| Compound | Symmetry | Functional | Result | experiment |
|---|---|---|---|---|
| ThCr2Si2-type ScCo2Si2 | - | r²SCAN | D_calc 5.43 g/cc; ΔE vs. competing phases -58 meV/atom; crystal binding energy relative to isolated atoms 5.27 eV/atom; N(EF) 0.42 per eV per atom | - |
| tetragonal Mg4In2N | I41/amd | r2SCAN+rVV10 | D_calc 4.49 g/cc; ΔE vs. competing phases 11 meV/atom; crystal binding energy relative to isolated atoms 2.90 eV/atom; N(EF) 0.13 per eV per atom | - |
| tetragonal KNa2PS4 | P-421c | r²SCAN | D_calc 2.20 g/cc; crystal binding energy relative to isolated atoms 3.39 eV/atom | - |
| monoclinic Tl4SiS4 | Cc | r2SCAN+rVV10 | D_calc 6.67 g/cc; ΔE vs. competing phases -26 meV/atom; crystal binding energy relative to isolated atoms 3.57 eV/atom | Tl4SiS4 (monoclinic): density 6.59 g/cm³ (calculated from lattice parameters, X-ray) |
| pyrite CoS2 | - | r²SCAN | D_calc 4.84 g/cc; ΔE vs. competing phases -30 meV/atom; crystal binding energy relative to isolated atoms 3.98 eV/atom | density 4.8213 g/cm³ (300 K) |
| tetragonal Al4GeSb2Te | I-42m | r2SCAN+rVV10 | D_calc 4.11 g/cc; ΔE vs. competing phases 5 meV/atom; crystal binding energy relative to isolated atoms 3.63 eV/atom | - |
| tetragonal PbLa4Se3 | I4/mmm | r²SCAN | D_calc 6.76 g/cc; ΔE vs. competing phases 2 meV/atom; crystal binding energy relative to isolated atoms 5.17 eV/atom; N(EF) 0.42 per eV per atom | - |
| rhombohedral TaAs6O12 | R-3 | r²SCAN | D_calc 4.73 g/cc; ΔE vs. competing phases 78 meV/atom; crystal binding energy relative to isolated atoms 4.65 eV/atom; N(EF) 0.36 per eV per atom | - |
| monoclinic Y3Ag4Sn4 | C2/m | r²SCAN | D_calc 7.63 g/cc; ΔE vs. competing phases 0 meV/atom; crystal binding energy relative to isolated atoms 3.90 eV/atom; N(EF) 0.22 per eV per atom | - |
| B20 RuGe | P213 | PBEsol | D_calc 10.24 g/cc; ΔE vs. competing phases 11 meV/atom | - |
| orthorhombic Ir3Ge2 | Cmcm | r²SCAN | D_calc 16.09 g/cc; ΔE vs. competing phases 82 meV/atom; crystal binding energy relative to isolated atoms 6.01 eV/atom; N(EF) 0.30 per eV per atom | - |
| Ca2Tb3Te6 | C2/m | r2SCAN+rVV10 | D_calc 6.11 g/cc; ΔE vs. competing phases 6 meV/atom; N(EF) 0.26 per eV per atom | - |
| orthorhombic CaCu5Ga7 | Imm2 | r²SCAN | D_calc 7.29 g/cc; ΔE vs. competing phases 19 meV/atom; crystal binding energy relative to isolated atoms 3.41 eV/atom; N(EF) 0.27 per eV per atom | - |
| tetragonal Ag2GaBO4 | I-4 | r²SCAN | D_calc 6.65 g/cc; ΔE vs. competing phases 77 meV/atom; crystal binding energy relative to isolated atoms 4.74 eV/atom | - |
| monoclinic KNO2 | P21/c | r²SCAN | D_calc 2.01 g/cc; ΔE vs. competing phases 19 meV/atom; crystal binding energy relative to isolated atoms 3.79 eV/atom | KNO2 (monoclinic, Cm): density 1.915 g/cm³ |
| tetragonal Ho4Mn3RuSi4 | P-4m2 | r²SCAN | D_calc 7.67 g/cc; ΔE vs. competing phases 4 meV/atom; N(EF) 0.48 per eV per atom | - |
| LiNi4O5 | I4/m | r2SCAN+U | D_calc 6.06 g/cc; ΔE vs. competing phases 20 meV/atom; N(EF) 0.15 per eV per atom | - |
| Hf3Ni4Si4 | Immm | r²SCAN | D_calc 9.63 g/cc; ΔE vs. competing phases -24 meV/atom; crystal binding energy relative to isolated atoms 6.00 eV/atom; N(EF) 0.22 per eV per atom | - |
| tetragonal Ba4In2Te2Se5 | P4/mbm | r2SCAN+rVV10 | D_calc 5.65 g/cc; ΔE vs. competing phases -13 meV/atom; crystal binding energy relative to isolated atoms 4.24 eV/atom | - |
| tetragonal CaLa2Sb2 | I4/mmm | r2SCAN+rVV10 | D_calc 4.81 g/cc; ΔE vs. competing phases 168 meV/atom; crystal binding energy relative to isolated atoms 4.36 eV/atom; N(EF) 0.75 per eV per atom | - |
| Ni9O10 | P-1 | r2SCAN+U | D_calc 6.39 g/cc; ΔE vs. competing phases 42 meV/atom | - |
| orthorhombic HgZn2Se3 | Imm2 | r²SCAN | D_calc 6.36 g/cc; ΔE vs. competing phases 11 meV/atom; crystal binding energy relative to isolated atoms 2.47 eV/atom | - |
| Ho4PtCu3 | Im-3m | r²SCAN | D_calc 10.78 g/cc; ΔE vs. competing phases 28 meV/atom; N(EF) 0.51 per eV per atom | - |
| Nb4SiTe4 | Pbam | r²SCAN | D_calc 5.99 g/cc; ΔE vs. competing phases -122 meV/atom; crystal binding energy relative to isolated atoms 5.11 eV/atom; N(EF) 0.13 per eV per atom | - |
| tetragonal Cu4MnTe4 | I-42m | r²SCAN | D_calc 6.47 g/cc; ΔE vs. competing phases 19 meV/atom; crystal binding energy relative to isolated atoms 3.28 eV/atom; N(EF) 0.47 per eV per atom | - |
| CuAu-ordered In0.5Ga0.5Sb | P-4m2 | r²SCAN | D_calc 5.56 g/cc; ΔE vs. competing phases 18 meV/atom; crystal binding energy relative to isolated atoms 2.81 eV/atom; N(EF) 0.00 per eV per atom | - |
| cubic ordered Cd0.75Zn0.25S | P-43m | r2SCAN+rVV10 | D_calc 4.69 g/cc; ΔE vs. competing phases 12 meV/atom; crystal binding energy relative to isolated atoms 3.07 eV/atom | - |
| cubic Pr3CdN | Pm-3m | r²SCAN | D_calc 6.95 g/cc; ΔE vs. competing phases -28 meV/atom; N(EF) 0.67 per eV per atom | - |
| orthorhombic Sc6Ni2Cd | Immm | r²SCAN | D_calc 4.53 g/cc; ΔE vs. competing phases 12 meV/atom; crystal binding energy relative to isolated atoms 4.14 eV/atom; N(EF) 1.12 per eV per atom | - |
| monoclinic BiTeS | C2/m | r2SCAN+rVV10 | D_calc 6.56 g/cc; ΔE vs. competing phases 57 meV/atom; crystal binding energy relative to isolated atoms 2.98 eV/atom | - |
| monoclinic Ag4HgGe2S7 | Cc | r²SCAN | D_calc 5.24 g/cc; ΔE vs. competing phases 3 meV/atom; crystal binding energy relative to isolated atoms 3.17 eV/atom | density 5.321 g/cm³ (monoclinic, calculated from X-ray cell) |
| triclinic NbSb3O7 | P-1 | r2SCAN+rVV10 | D_calc 5.39 g/cc; ΔE vs. competing phases 95 meV/atom; crystal binding energy relative to isolated atoms 5.04 eV/atom | - |